Formula  System  Theory  Remark  Result
non-crystalline Ga-Zn oxide of metal composition Ga:Zn = 1:5  Ga atom (bonded to 4 O at 1.82 to 1.87 Å), sample 7, generated by quenching, no defect introduced  DFT (r2SCAN)  such values missed their lab check; a learned potential made the glass; the sign means little, as η is near 1  quadrupole coupling C_Q of ⁷¹Ga 7.8 MHz; field-gradient asymmetry η 0.97
non-crystalline Ga-Zn oxide of metal composition Ga:Zn = 1:1  Ga atom (bonded to 4 O; 3.85 Å from the defect) at interstitial H (charge -1; as a hydroxyl; nearest metals Zn at 2.4 Å, Zn at 2.5 Å, Ga at 2.6 Å, Zn at 2.7 Å and Ga at 2.9 Å)  LAK on r2SCAN geometries  such values missed their lab check; a learned potential made the glass; metals trap two of the electrons  quadrupole coupling C_Q of ⁷¹Ga 14.0 MHz